## α-cristobalite SiO$_2$(101) surface with 4.9 single silanol groups/nm², reaction O-SiH2Me* + NH3 → O-SiHMe(NH2)* + H2 (co-reactant's ligand exchange; following O-H* + SiH3Me → O-SiH2Me* + H2; the grafted Si is bonded to one O of the surface), 1.63 nm² surface cell
transition-state theory on HSE06-D3(BJ)//r²SCAN+rVV10 with a CCSD(T) cluster correction results
remark: r2SCAN+rVV10 missed its lab check on barriers; a higher saddle may lie on the way
log10 of the rate of crossing the barrier in s⁻¹ (from the gas at 1 Torr, per free site, 100 °C): -11.4
log10 of the rate of crossing the barrier in s⁻¹ (from the gas at 1 Torr, per free site, 200 °C): -9.0
log10 of the rate of crossing the barrier in s⁻¹ (from the gas at 1 Torr, per free site, 300 °C): -7.4
log10 of the rate of crossing the barrier in s⁻¹ (from the gas at 1 Torr, per free site, 400 °C): -6.2
log10 of the rate constant of crossing the barrier in s⁻¹ (from the adsorbed state, 100 °C): -9.4
log10 of the rate constant of crossing the barrier in s⁻¹ (from the adsorbed state, 200 °C): -5.2